- monoclinic Ac2MnNiO6 (C2/m, No. 12), Zn dopant on a Mn site, sublattice concentration 1/4: DFT (r2SCAN) net spin magnetic moment per cell 15 μB, largest atomic spin magnetic moment 2.811 μB
- monoclinic InAlP2 (Pm, No. 6), Pb dopant on an In site (site 3 of 3), sublattice concentration 1/6: TASK (remark: doubtful) net spin magnetic moment per cell 0.111 μB, largest atomic spin magnetic moment 0.014 μB
- trigonal Zr2TiS6 (P-3m1, No. 164), neutral Zr vacancy, 36-site supercell: DFT (r2SCAN) (remark: doubtful: the moment doesn't fit the electron count, so bands are partly filled on this k-mesh) net spin magnetic moment per cell 0.668 μB, largest atomic spin magnetic moment 0.140 μB
- stannite Cu2ZnSiTe4, vanadium dopant on a Si site, sublattice concentration 1/4: DFT (PBEsol) net spin magnetic moment per cell 1 μB, largest atomic spin magnetic moment 1.384 μB